First-principles data

When Ga₃Al₅PAs₇ (No. 6) (+0.8% strain applied along the [001] axis) is calculated with r2SCAN, the harmonic mean of the directional hole effective masses is 0.230 mₑ, the ΔE vs. the undeformed cell is 0.600 meV atom⁻¹ and the axial stress under uniaxial loading (tensile positive) is 1.111 GPa. We ran r2SCAN on Hf₃TaSiGe (No. 5) and found that its average volume per atom is 18.1 Å3/atom. When Ba2GaNbO6 (P4/mmm) is calculated with HSE06, the unit cell dimension a is 4.015 Å, the unit cell dimension c is 8.174 Å, the density ρ is 6.722 g/cm³, the nearest-neighbor distance averaged over all atoms is 2.134 Å, the shortest Ba–X distance (X in the first shell) is 2.734 Å and the distance from barium to the furthest atom in its first coordination sphere is 3.001 Å. When VCrC (No. 162) is calculated with mBEEF, the density of electronic states g(E) within roughly 0.4 eV on either side of the Fermi level is 0.669 states/eV per atom. When AuCu (No. 221) ((001) plane strained biaxially by +2.4%) is calculated with AM05, the density of electronic states g(E) within roughly 0.2 eV on either side of the Fermi level is 0.298 states/eV per atom, the ⟨v_F⟩ is 10.82 10⁵ m/s and the average in-plane normal stress (+ tensile, − compressive) is 1.083 GPa. When alpha-BaZrP2O8 (C2/m) is calculated with LDA, the m_e* is 1.34 mₑ. We ran r2SCAN on CsNaBr₂ (No. 129) and found that its theoretical energy gap is 4.76 eV. When ZrMoS₂Te₂ (No. 187) (lattice fixed to that of TiMoS₂Te₂) is calculated with vdW-DF-cx, the density of electronic states g(E) within roughly 0.2 eV on either side of the Fermi level is 0.621 states/eV per atom. We ran LDA on CrWN₂ (No. 8) (ε_biax = -2.25% in the (001) plane, all other strains zero) and found that its density of electronic states g(E) within roughly 0.4 eV on either side of the Fermi level is 0.634 states/eV per atom and its largest atomic spin magnetic moment is 0.969 μB. We ran LDA on hexagonal zinc(II) selenide (+3% strain along [112̄0], no Poisson relaxation) and found that its harmonic mean of the directional hole effective masses is 0.241 mₑ, its ΔE vs. the undeformed cell is 6.711 meV atom⁻¹ and its axial stress under uniaxial loading (tensile positive) is 3.205 GPa. In experiments on unstrained ZnSe (phase not stated), the hole mass is 0.6 m_e (300 K, zincblende and wurtzite not distinguished). When Rb₃CoH₆ (No. 225) is calculated with LDA, the m_e* is 0.65 mₑ. When Sc5Ag4Zn (P4/mmm) (-4.5% uniaxial strain along [110]) is calculated with HSE06, the theoretical energy gap is 0.00 eV.